At the DFT (PBEsol) level, interstitial H in 4H-SiC (P63mc) (in the lowest form on its migration path) (remark: a rival form or path lies close; not checked against measurements) shows a lowest principal value of the elastic dipole (positive if it expands the crystal) (charge +1, Fermi level at the valence band top) of -0.3 eV, a middle principal value of the elastic dipole (positive if it expands the crystal) (charge +1, Fermi level at the valence band top) of 2.2 eV and a highest principal value of the elastic dipole (positive if it expands the crystal) (charge +1, Fermi level at the valence band top) of 6.6 eV.

According to DFT (r2SCAN), F on O's site next to Ti on Hf's site in monoclinic HfO2 (P21/c) (in its lowest form at each charge) (remark: not checked against measurements) has a lowest principal value of the elastic dipole (positive if it expands the crystal) (charge +1, Fermi level at the valence band top) of -11.2 eV, a middle principal value of the elastic dipole (positive if it expands the crystal) (charge +1, Fermi level at the valence band top) of -5.0 eV and a highest principal value of the elastic dipole (positive if it expands the crystal) (charge +1, Fermi level at the valence band top) of -3.5 eV.

According to DD-r²SCAN, Au on Al's site in wurtzite AlN (P63mc) (in its lowest form at each charge) (remark: not checked against measurements) has a lowest principal value of the elastic dipole (positive if it expands the crystal) (charge -1, Fermi level at the valence band top) of 5.9 eV, a middle principal value of the elastic dipole (positive if it expands the crystal) (charge -1, Fermi level at the valence band top) of 19.0 eV and a highest principal value of the elastic dipole (positive if it expands the crystal) (charge -1, Fermi level at the valence band top) of 19.0 eV.